Calculated properties

| Formula | Space group | System | Functional | Remark | Result |
|---|---|---|---|---|---|
| SnPO3F | P21/c | N on O's site, site 4e at 0.31 0.19 0.54 | HSE | - | (0/+) donor level above the valence band 0.93 eV; (0/+) donor level below the conduction band 3.52 eV; (−/0) acceptor level above the valence band 1.01 eV; (−/0) acceptor level below the conduction band 3.45 eV |
| K4ZnAs2 | R-3m | interstitial As | DD-RSH-CAM | further charges may be stable | (0/+) donor level above the valence band 0.74 eV; (0/+) donor level below the conduction band 1.33 eV; (−/0) acceptor level above the valence band 1.83 eV; (−/0) acceptor level below the conduction band 0.24 eV |
| ordered Mg$_{0.8}$Zn$_{0.2}$Se | #160 | $\mathrm{Va_{Se}}$ defect, Wyckoff site 3a, x = 0, y = 0, z = 0.75 | DD-RSH-CAM | - | (0/2+) transition level above the valence band 2.44 eV; (0/2+) transition level below the conduction band 1.56 eV; (−/0) acceptor level above the valence band 3.98 eV; (−/0) acceptor level below the conduction band 0.02 eV |
| AuGeAs | C2 | O on As's site | HSE | - | (0/+) donor level above the valence band 0.45 eV; (0/+) donor level below the conduction band 0.00 eV |
| Sr2CaO3 | P-3m1 | Ca vacancy | r2SCAN with HSE06 band edges | - | (2−/−) double acceptor level above the valence band 1.43 eV; (2−/−) double acceptor level below the conduction band 3.44 eV |
| shcherbinaite (divanadium pentoxide) | - | interstitial vanadium | HSE | further charges may be stable | (+/2+) double donor level above the valence band 2.58 eV; (+/2+) double donor level below the conduction band 0.68 eV |
| bytízite (Cu$_3$SbSe$_3$) | - | $\mathrm{Sb_{i}}$ defect | r2SCAN with HSE06 band edges | further charges may be stable | (+/3+) transition level above the valence band 0.23 eV; (+/3+) transition level below the conduction band 1.09 eV; (0/+) donor level above the valence band 0.58 eV; (0/+) donor level below the conduction band 0.73 eV; (−/0) acceptor level above the valence band 0.68 eV; (−/0) acceptor level below the conduction band 0.64 eV |
| Ba2Y2O5 | C2/m | O vacancy, site 2a at 0 0 0 | DD-RSH-CAM | further charges may be stable | (+/2+) double donor level above the valence band 3.72 eV; (+/2+) double donor level below the conduction band 1.99 eV; (0/+) donor level above the valence band 4.73 eV; (0/+) donor level below the conduction band 0.98 eV |
| monoclinic Dy2O3 | C2/m | N on O's site, site 2a at 0 0 0 | HSE | further charges may be stable; 4f levels left out | (0/3+) transition level above the valence band 1.50 eV; (0/3+) transition level below the conduction band 4.06 eV; (−/0) acceptor level above the valence band 1.98 eV; (−/0) acceptor level below the conduction band 3.58 eV |
| KGeO(PO4) | Pna21 | Ga on Ge's site, site 4a at 0.13 0.5 0.56 | HSE | - | (−/+) transition level above the valence band 1.35 eV; (−/+) transition level below the conduction band 4.29 eV |
| Cd$_2$ZnS$_3$ | #44 | $\mathrm{N_{S}}$ defect, 2b site (0, 0.5, 0.72) | r2SCAN with HSE06 band edges | - | (−/0) acceptor level above the valence band 0.46 eV; (−/0) acceptor level below the conduction band 1.90 eV |
| zinc monosulfide | #156 | $\mathrm{Zn_{i}}$ defect | HSE | further charges may be stable | (+/2+) double donor level above the valence band 2.32 eV; (+/2+) double donor level below the conduction band 1.07 eV; (0/+) donor level above the valence band 2.45 eV; (0/+) donor level below the conduction band 0.94 eV |